Simulation summary

We ran HSE06 on r²SCAN geometries on a Ga atom (bonded to 4 O; 3.64 Å from the defect) at an O vacancy holding one H (charge -1; as H on metal; the missing O was bonded to 2 In and 1 Zn; nearest metals In at 2.1 Å, In at 2.1 Å, Zn at 2.2 Å, Zn at 2.7 Å and Zn at 3.6 Å) in low-density amorphous InGaZnO$_{4}$ (4.75 g/cm³) (remark: such values missed their lab check; a learned potential made the glass; metals trap two of the electrons, and in HSE06 such forms are almost never as stable as charge +1) and found that its quadrupole coupling C_Q of ⁷¹Ga is 16.9 MHz.